[HSE06 with spin–orbit coupling] Lu2Ta2O7 (space group Fd-3m), holes: highest power factor over relaxation time (300 K) = 3.3 ×10¹⁰ W/(m K² s), highest power factor over relaxation time (600 K) = 6.2 ×10¹⁰ W/(m K² s), highest power factor over relaxation time (900 K) = 9.4 ×10¹⁰ W/(m K² s)
[r²SCAN with spin–orbit coupling] defect chalcopyrite mercury thiogallate, valence-band holes: highest power factor over relaxation time (300 K) = 30 ×10¹⁰ W/(m K² s), highest power factor over relaxation time (600 K) = 54 ×10¹⁰ W/(m K² s), highest power factor over relaxation time (900 K) = 62 ×10¹⁰ W/(m K² s)
[HSE06 with spin–orbit coupling] CsCa(CO3)F (space group P-62m), valence-band holes (remark: The holes are so heavy that they may hop rather than move in bands, which the calculation assumes): highest power factor over relaxation time (300 K) = 4.7 ×10¹⁰ W/(m K² s), highest power factor over relaxation time (600 K) = 3.8 ×10¹⁰ W/(m K² s), highest power factor over relaxation time (900 K) = 2.8 ×10¹⁰ W/(m K² s)
[HSE06 with spin–orbit coupling] CsCl-type calcium oxide, n-type carriers: highest power factor over relaxation time (300 K) = 8.7 ×10¹⁰ W/(m K² s), highest power factor over relaxation time (600 K) = 25 ×10¹⁰ W/(m K² s), highest power factor over relaxation time (900 K) = 46 ×10¹⁰ W/(m K² s)
[r²SCAN with spin–orbit coupling] α-silver gallium oxide (space group R-3m), valence-band holes (remark: The undoped crystal's own electrons and holes change the coefficient by 10 μV/K or more up to 10¹⁸ per cm³ at 900 K, and the second set's often at heavier doping and lower temperature too. Those values hang on the gap, and on giving electrons and holes the same relaxation time. r2SCAN usually makes a gap too narrow. HSE06 gives these bands a gap of 2.01 eV): highest power factor over relaxation time (300 K) = 43 ×10¹⁰ W/(m K² s), highest power factor over relaxation time (600 K) = 87 ×10¹⁰ W/(m K² s), highest power factor over relaxation time (900 K) = 110 ×10¹⁰ W/(m K² s)
[r²SCAN with spin–orbit coupling] Li4Sr3Si2N6 (space group C2/m), n-type carriers: highest power factor over relaxation time (300 K) = 7.0 ×10¹⁰ W/(m K² s), highest power factor over relaxation time (600 K) = 17 ×10¹⁰ W/(m K² s), highest power factor over relaxation time (900 K) = 30 ×10¹⁰ W/(m K² s)
[r²SCAN with spin–orbit coupling] SrSiN2 (space group P21/c), electrons: highest power factor over relaxation time (300 K) = 8.0 ×10¹⁰ W/(m K² s), highest power factor over relaxation time (600 K) = 20 ×10¹⁰ W/(m K² s), highest power factor over relaxation time (900 K) = 33 ×10¹⁰ W/(m K² s)
[r²SCAN with spin–orbit coupling] AgHg2InS4 (space group I-42m), holes (remark: The undoped crystal's own electrons and holes change the coefficient by 10 μV/K or more up to 10¹⁹ per cm³ at 600 K and up to 10²⁰ at 900 K, and the second set's often at heavier doping and lower temperature too. Those values, of which some even have their sign reversed, hang on the gap, and on giving electrons and holes the same relaxation time. r2SCAN usually makes a gap too narrow. HSE06 gives these bands a gap of 0.90 eV): highest power factor over relaxation time (with a coefficient of at least 100 microvolt per K, 300 K) = 11 ×10¹⁰ W/(m K² s)